formula & system & method & remark & activation energy of permeability (peak of the lowest-barrier path across the glass, gas-phase reference) [eV] & diffusion energy barrier ΔE_diff (top of the easiest pathway through the glass, with the lowest-energy site as zero) [eV] & ZPE correction to the permeation barrier [eV] \\
\hline
densified SiO2 glass & one Kr atom, at the bottleneck of one simulation cell, within a ring of 7 Si and 7 O, centered 1.91 Å from the nearest atom of the unperturbed glass, shortest contact Kr···O 2.63 Å & r2SCAN+rVV10 & not checked against measurements; the glass is a bond-switching model & 3.08 & 2.86 & 0.02 \\